* gadolinium chromate(V) in I41/amd, #141: r²SCAN+U shear modulus 46 GPa, Young's modulus 124 GPa